Computed values

Q: What does PBEsol give for ZnMn₃O₇ in R3̄?
A: The calculated band gap is 0.93 eV.